First-principles data

crystal & space group & case & functional & cleavage energy [J/m2] \\
\hline
rhombohedral InGaSSe & R3m & 2D form, 3L & SevenNet-0+D3(BJ) (machine-learned potential) & 0.30 \\
monoclinic Hf2TiS6 & C2/m & 2D form, 2L & rev-vdW-DF2 & 0.35 \\
bulk Janus 3R-MoSSe & - & 2D form, 4L & PBE+D3(BJ) & 0.65 \\
monoclinic AgSbBr4 & P2/m & 2D form, 2L & PBE+D3(BJ) & 0.22 \\
tetradymite-type Sb2SeTe2 & R-3m & 2D form, 3L & MACE-MPA-0+D3(BJ) (machine-learned potential) & 0.45 \\
monoclinic SnPtS2Se2 & Pm & 2D form, 1L & LDA & 0.27 \\
tetragonal LiOH & P4/nmm & 2D form, 4L & PBE+D3(BJ) & 0.47 \\
trigonal ordered SbCl1.5I1.5 & P31m & 2D form, 2L & PBE+D3(BJ) & 0.21 \\
monoclinic Bi3SbTe6 & Cm & 2D form, 3L & PET-OMAD-S+D3(BJ) (machine-learned potential) & 0.74 \\
WSeTe & P-3m1 & sheet, 1 layer & r2SCAN+D3(BJ) & 0.46 \\
monoclinic PbGeAs2 & Cm & 2D form, 1L & PBE+D3(BJ) & 0.64 \\
α-GeSe & Pnma & sheet, 1 layer & rev-vdW-DF2 & 0.48 \\